{"compound": "SiMe4 adsorbed on fluorinated rutile SnO2(110), with 4.7 terminal F and 4.7 bridging F per nm²", "system": "coverage 0.78 per nm², intact", "method": "rev-vdW-DF2//r2SCAN+rVV10", "remark": "not checked against measurements; the gap nearly closes, so it's sensitive to the cell and method; depends on the slab's thickness; at best metastable, as a reacted form is lower in r2SCAN+rVV10", "energy of adsorption, negative when adsorption is favorable [eV]": -0.50}
{"compound": "otherwise Cl-covered Ge(001)-2×1", "system": "reaction Ge2H6(g) → Ge2H5* + H* (dissociative adsorption) at the two atoms of one dimer (bare Ge and bare Ge), 2.56 nm² cell", "method": "r2SCAN+rVV10", "remark": "not checked against measurements", "adsorption energy before reaction (negative if bound) [eV]": -0.86, "ΔE_rxn from the separated reactants to the product [eV]": -1.97}
{"compound": "ZrO₂(1̄11) (monoclinic, clean surface)", "system": "I atom (in I3Ti; bonded to Ti, and to 2 Zr of the surface) of reacted TiI4 (split into I3Ti (on O and Zr) and I (on Zr)), coverage 0.75 per nm²", "method": "r2SCAN ΔSCF on r2SCAN+rVV10 geometries", "remark": "its lab check passed, but had no case like this; other products may be lower", "EB(I 3d5/2) (adsorbate-free surface E_vac = 0, calibrated to one experimental line) [eV]": 624.53}
{"compound": "β-Ga₂O₃", "space_group": "C2/m", "system": "S substitutional on O (S(O)), charge +4, on the O site with 3 Ga at 1.84 to 1.94 Å, atom: S with 2 O at 1.58 to 1.59 Å and 2 Ga at 2.39 to 2.40 Å, part of the defect", "method": "PBEsol ΔSCF on r2SCAN geometries", "remark": "such values missed their lab check, which had only other elements; metastable, as the same atoms form a lower defect", "S 2p core-level binding energy shift relative to substitutional S on the O site in charge state 0 [eV]": 5.77}
{"compound": "fluorinated wurtzite ZnO(101̄0) with 11.9 F per nm²", "system": "O atom (bonded to Ru; one of 3 alike) of intact adsorbed RuO4, coverage 0.75 per nm²", "method": "r2SCAN ΔSCF on r2SCAN+rVV10 geometries", "remark": "its lab check passed, but had no case like this; the surface is metastable, as it has a lower form; less sure, as electrons probably drifted into a level that the hole pulls down", "EB(O 1s) (adsorbate-free surface E_vac = 0, calibrated to one experimental line) [eV]": 538.10, "O 1s BE shift from the substrate signal [eV]": 0.93, "final-state (screening) contribution to the O 1s binding energy shift from the substrate line [eV]": -1.02}
{"compound": "o-ZrO₂ (Pca2_1) anion-doped with Se on 3.12% of the anion sublattice", "system": "stress-free, Zr32O62Se2 cell", "method": "r2SCAN+rVV10", "theoretical density [g/cm3]": 6.101, "effective polar vibrational mode frequency [cm^-1]": 285}
{"compound": "GaP", "system": "O substitutional on P next to a Mg substitutional on Ga (O(P)–Mg(Ga)), charge -2, Cs symmetry, atom: the defect's Mg, with 1 O, 3 P and 1 Ga as neighbours", "method": "r2SCAN", "largest principal self-force constant with all other atoms frozen [eV/Å²]": 10.3, "self-force constant along the middle principal axis with the rest of the lattice frozen [eV/Å²]": 5.57, "on-site force constant along the softest direction (all other atoms fixed) [eV/Å²]": 3.90}
{"compound": "bare bixbyite In2O3(111)", "system": "etch step *OH + *OH → *O + H2O(g) (H2O forming from OH and a neighbouring OH; once the site has reacted with 2 HF), 1.78 nm² cell", "method": "HSE06-D3(BJ)//r2SCAN+rVV10", "remark": "the initial surface may have a lower form", "calculated Eg of the thin slab before reaction, surface states included [eV]": 2.35, "vacuum-aligned HOMO level of the starting slab [eV]": -6.97, "vacuum-aligned LUMO level of the starting slab [eV]": -4.62}